Computed values

According to PBEsol, a Cr atom occupying a Pt lattice site in Cr3Si-type V<sub>3</sub>Pt (1 in 8) has a density of states within about 0.4 eV of the Fermi level of 1.086 states/eV per atom.
At the r2SCAN level, monoclinic BaSrLaO<sub>3</sub> (C2/c, no. 15) shows a density of states within about 0.4 eV of the Fermi level of 0.265 states/eV per atom and an energy of mixing from Ba2LaO3 and Sr2LaO3 in the Immm structure of 7.280 meV/atom.